According to hybrid DFT (HSE06), KFeO3 (R3) has a volume of 13.2 Å³ per atom. At the hybrid DFT (HSE06) level, AgLa$_2$ (P4/mmm, no. 123) shows a formation energy of -0.18 eV per atom. At the hybrid DFT (HSE06) level, KLa$_2$NbO$_6$ (C2/m, no. 12) (+1.5% biaxial strain in the (010) plane) shows a longest distance from La to its first shell of neighbours of 2.704 Å and a strain normal to the (010) plane of -0.671 %. At the DFT (r2SCAN) level, gallium(III) sulfide (Imm2, no. 44) (-0.5% biaxial strain in the (001) plane) shows a longest distance from S to its first shell of neighbours of 2.319 Å and a strain normal to the (001) plane of 0.451 %.